Calculations on CaCdOS (P6_3mc) with SG4 yield a bulk elastic modulus of 70 GPa.